Simulation summary

PtVO4 (space group No. 109)
functional: Boltzmann equation in the hybrid HSE06
fractional contribution of the wave-like channel to κph at T = 300 K (BTE, HSE06 force constants): 2.22 %
average phonon broadening relative to mode frequency at 300 K from the BTE with the HSE06 hybrid functional: 1.20 %

CuCo4InSe8 (space group No. 216)
functional: Boltzmann equation in the hybrid HSE06
fractional contribution of the wave-like channel to κph at T = 300 K (BTE, HSE06 force constants): 2.08 %
ratio of largest to smallest principal lattice thermal conductivity at 300 K from the phonon Boltzmann equation at the HSE06 level: 1.00
smallest principal value of the HSE06 BTE lattice thermal conductivity tensor at 300 K: 9.60 W/m-K
mean fractional phonon linewidth ⟨Γ/ω⟩ at T = 300 K from HSE06: 0.9 %
Tr(κph)/3 at 300 K at the HSE06 level: 9.6 W/m-K

Cd2Si2As3P (space group C2)
functional: Boltzmann equation in the hybrid HSE06
fractional contribution of the wave-like channel to κph at T = 300 K (BTE, HSE06 force constants): 0.64 %
ratio of largest to smallest principal lattice thermal conductivity at 300 K from the phonon Boltzmann equation at the HSE06 level: 1.19
smallest principal value of the HSE06 BTE lattice thermal conductivity tensor at 300 K: 8.41 W/m-K
average phonon broadening relative to mode frequency at 300 K from the BTE with the HSE06 hybrid functional: 0.92 %
Tr(κph)/3 at 300 K at the HSE06 level: 9.19 W/m-K

Ga4GeO7 (space group No. 31)
functional: Boltzmann equation in the hybrid HSE06
fractional contribution of the wave-like channel to κph at T = 300 K (BTE, HSE06 force constants): 9.71 %
ratio of largest to smallest principal lattice thermal conductivity at 300 K from the phonon Boltzmann equation at the HSE06 level: 1.33
HSE06 lattice thermal conductivity along the least conductive direction at 300 K: 2.97 W/m-K
average phonon broadening relative to mode frequency at 300 K from the BTE with the HSE06 hybrid functional: 1.91 %
orientationally averaged κph at T = 300 K from the BTE with HSE06 force constants: 3.62 W/m-K

ordered Ga0.5Al0.5N (space group No. 156)
functional: Boltzmann equation in the hybrid HSE06
fractional contribution of the wave-like channel to κph at T = 300 K (BTE, HSE06 force constants): 0.03 %
ratio of largest to smallest principal lattice thermal conductivity at 300 K from the phonon Boltzmann equation at the HSE06 level: 1.55
HSE06 lattice thermal conductivity along the least conductive direction at 300 K: 138.58 W/m-K
average phonon broadening relative to mode frequency at 300 K from the BTE with the HSE06 hybrid functional: 0.30 %
orientationally averaged κph at T = 300 K from the BTE with HSE06 force constants: 189.63 W/m-K

ZnGa4As4S (space group No. 160)
functional: Boltzmann equation in the hybrid HSE06
fractional contribution of the wave-like channel to κph at T = 300 K (BTE, HSE06 force constants): 1.00 %
ratio of largest to smallest principal lattice thermal conductivity at 300 K from the phonon Boltzmann equation at the HSE06 level: 1.31
smallest principal value of the HSE06 BTE lattice thermal conductivity tensor at 300 K: 16.83 W/m-K
average phonon broadening relative to mode frequency at 300 K from the BTE with the HSE06 hybrid functional: 1.00 %
Tr(κph)/3 at 300 K at the HSE06 level: 20.3 W/m-K

CaZn2As2 (space group No. 164)
functional: Boltzmann equation in the hybrid HSE06
fractional contribution of the wave-like channel to κph at T = 300 K (BTE, HSE06 force constants): 3.55 %
ratio of largest to smallest principal lattice thermal conductivity at 300 K from the phonon Boltzmann equation at the HSE06 level: 1.51
smallest principal value of the HSE06 BTE lattice thermal conductivity tensor at 300 K: 3.24 W/m-K
average phonon broadening relative to mode frequency at 300 K from the BTE with the HSE06 hybrid functional: 2.05 %
orientationally averaged κph at T = 300 K from the BTE with HSE06 force constants: 4.34 W/m-K
average lattice thermal conductivity at 300 K for a grain size of 20 nm (HSE06): 2.01 W/m-K

Ga4GeSb2Te (space group No. 121)
functional: Boltzmann equation in the hybrid HSE06
fractional contribution of the wave-like channel to κph at T = 300 K (BTE, HSE06 force constants): 0.70 %
ratio of largest to smallest principal lattice thermal conductivity at 300 K from the phonon Boltzmann equation at the HSE06 level: 1.12
smallest principal value of the HSE06 BTE lattice thermal conductivity tensor at 300 K: 12.01 W/m-K
average phonon broadening relative to mode frequency at 300 K from the BTE with the HSE06 hybrid functional: 0.73 %
Tr(κph)/3 at 300 K at the HSE06 level: 12.99 W/m-K

Ag2ZnSiTe4 (space group I-4)
functional: Boltzmann equation in the hybrid HSE06
fractional contribution of the wave-like channel to κph at T = 300 K (BTE, HSE06 force constants): 6.20 %
κ_lat anisotropy (most conductive over least conductive direction) at T = 300 K in HSE06: 1.01
HSE06 lattice thermal conductivity along the least conductive direction at 300 K: 1.39 W/m-K
mean fractional phonon linewidth ⟨Γ/ω⟩ at T = 300 K from HSE06: 3.6 %
orientationally averaged κph at T = 300 K from the BTE with HSE06 force constants: 1.40 W/m-K

spinel nickel germanate
functional: Boltzmann equation in the hybrid HSE06
fractional contribution of the wave-like channel to κph at T = 300 K (BTE, HSE06 force constants): 1.78 %
average phonon broadening relative to mode frequency at 300 K from the BTE with the HSE06 hybrid functional: 1.07 %

SrSi6N8 (space group Imm2)
functional: Boltzmann equation in the hybrid HSE06
fractional contribution of the wave-like channel to κph at T = 300 K (BTE, HSE06 force constants): 2.83 %
mean fractional phonon linewidth ⟨Γ/ω⟩ at T = 300 K from HSE06: 1.0 %

TiV2O4 (space group Fd-3m)
functional: Boltzmann equation in the hybrid HSE06
fractional contribution of the wave-like channel to κph at T = 300 K (BTE, HSE06 force constants): 2.09 %
average phonon broadening relative to mode frequency at 300 K from the BTE with the HSE06 hybrid functional: 0.94 %

Sc3GaO6 (space group No. 148)
functional: Boltzmann equation in the hybrid HSE06
fractional contribution of the wave-like channel to κph at T = 300 K (BTE, HSE06 force constants): 6.55 %
ratio of largest to smallest principal lattice thermal conductivity at 300 K from the phonon Boltzmann equation at the HSE06 level: 1.08
HSE06 lattice thermal conductivity along the least conductive direction at 300 K: 11.7 W/m-K
average phonon broadening relative to mode frequency at 300 K from the BTE with the HSE06 hybrid functional: 1.59 %
orientationally averaged κph at T = 300 K from the BTE with HSE06 force constants: 12.33 W/m-K

LuYO2(O2) (space group No. 8)
functional: Boltzmann equation in the hybrid HSE06
fractional contribution of the wave-like channel to κph at T = 300 K (BTE, HSE06 force constants): 1.11 %
ratio of largest to smallest principal lattice thermal conductivity at 300 K from the phonon Boltzmann equation at the HSE06 level: 1.40
HSE06 lattice thermal conductivity along the least conductive direction at 300 K: 11.7 W/m-K
average phonon broadening relative to mode frequency at 300 K from the BTE with the HSE06 hybrid functional: 1.28 %
orientationally averaged κph at T = 300 K from the BTE with HSE06 force constants: 14.60 W/m-K

Hf2AlN MAX phase (space group No. 194)
functional: Boltzmann equation in the hybrid HSE06
fractional contribution of the wave-like channel to κph at T = 300 K (BTE, HSE06 force constants): 0.18 %
average phonon broadening relative to mode frequency at 300 K from the BTE with the HSE06 hybrid functional: 0.54 %

alpha-NaFeO2-type SrHfN2 (space group No. 166)
functional: Boltzmann equation in the hybrid HSE06
fractional contribution of the wave-like channel to κph at T = 300 K (BTE, HSE06 force constants): 3.16 %
ratio of largest to smallest principal lattice thermal conductivity at 300 K from the phonon Boltzmann equation at the HSE06 level: 1.40
smallest principal value of the HSE06 BTE lattice thermal conductivity tensor at 300 K: 6.22 W/m-K
average phonon broadening relative to mode frequency at 300 K from the BTE with the HSE06 hybrid functional: 3.37 %
Tr(κph)/3 at 300 K at the HSE06 level: 7.9 W/m-K